Simulation summary

tetragonal Cu₂Ag₄ZnO₈ (I4/mmm) / MACE-MPA-0 (machine-learned potential) (remark: doubtful: the cell and its end members may not have kept one structure) / formation energy referenced to the Fm-3m phases of Cu₆ZnO₈ and Ag₆ZnO₈ -8.006 meV atom⁻¹
Cu5AgZnO8 (Immm) / DFT-LDA (remark: doubtful: it includes the strain energy of another functional's geometry) / formation energy referenced to the Fm-3m phases of Cu₆ZnO₈ and Ag₆ZnO₈ 3.708 meV atom⁻¹